## Mn2RuAl2Ga (space group I4mm)
GGA-PBEsol results
remark: doubtful: the cell and its end members may not have kept one structure
energy relative to the composition-weighted average of Mn2RuAl3 and Mn2RuGa3 in their P4/mmm forms: -5.906 meV per atom